First-principles data

SnPb3 (I-42d); hybrid DFT (HSE06) (remark: doubtful: the cell and its end members may not have kept one structure); energy of mixing from Sn and Pb in the I41/amd structure: 2.932 meV/atom
SnPb (I-4m2); RPA@r2SCAN; energy of mixing from Sn and Pb in the I41/amd structure: 33.44 meV/atom